Q: What does r²SCAN give for Zr<sub>4</sub>SnSe<sub>5</sub>Te<sub>5</sub> in P3m1?
A: The density of states within about 0.4 eV of the Fermi level is 0.206 states/eV per atom.